## bare Mo(110), reaction MoOF4 → MoF4* + O* at a full inhibitor layer of acetylacetone (enol) (bound by Hacac → C5H7O2* + ½ H2; 3.3 per nm²), 1.54 nm² cell, gas at 10 Pa
transition-state theory on rev-vdW-DF2//r2SCAN+rVV10 results
remark: not checked against measurements; each molecule is taken to wait as the bound ion; from a constrained structure, not a true saddle; the adsorbed precursor is ionized, so this holds only at about one per cell; with estimated vibrations
lg(k/s⁻¹) for the reaction starting from the adsorbed state, 400 °C: 0.2

## TiPdSi (space group Pnma), r2SCAN structure, axes b < a < c
LAK results
resistivity–mean free path product for transport along a, constant-λ approximation: 123 ×10⁻¹⁶ Ω m²
ρ₀λ product along b (constant mean free path approximation): 90.2 ×10⁻¹⁶ Ω m²
product of bulk resistivity and electron mean free path for current along c, with constant mean free path: 113 ×10⁻¹⁶ Ω m²
ρ0λ from the directionally averaged conductivity in the constant-mean-free-path approximation: 107 ×10⁻¹⁶ Ω m²

## bis(1-dimethylamino-2-propoxo)nickel adsorbed on α-cristobalite SiO2(101) with 4.9 single silanols per nm², coverage 0.61 × 10¹⁴ cm⁻², molecular state
RPBE-D3//r2SCAN+rVV10 results
remark: the same calculation in r2SCAN+rVV10 missed its lab check
Ead (negative values indicate attraction to the surface): -1.69 eV

## dissociative ionization of gas-phase InH₂(NH₃) by electron impact to give InH(NH₃)⁺ + H + 2e⁻
CCSD(T)//ωB97X-D3(BJ) results
remark: not checked against measurements
reaction threshold energy from thermochemistry at 0 K: 8.58 eV